InGaZnO4 in a low-density amorphous state at 5.53 g/cm³, O atom (bonded to 1 In, 1 Ga and 1 Zn at 1.91 to 2.04 Å), defect-free, quenched sample 6 | HSE06 on r2SCAN geometries (remark: such values missed their lab check; a learned potential made the glass; the sign means little, as η is near 1) | ¹⁷O quadrupole coupling C_Q (eQV_zz/h): 4.60 MHz
a-InGaZnO (In:Ga:Zn = 2:1:3), O atom (bonded to 4 In; 3.05 Å from the defect) at interstitial H (charge -1; as H on metal; nearest metals Zn at 1.6 Å, Zn at 1.7 Å, In at 2.9 Å, In at 3.1 Å and Zn at 3.3 Å) | HSE06 on r2SCAN geometries (remark: such values missed their lab check; a learned potential made the glass; usually not the lowest form at this charge) | ¹⁷O quadrupole coupling C_Q (eQV_zz/h): -1.19 MHz